DFT results

HfTaS2Te2, neutral Hf vacancy in a sheet, 36-atom supercell, elemental reference states / DFT-PBE (remark: doubtful: it includes the strain energy of another functional's geometry) / energy of formation: 3.18 eV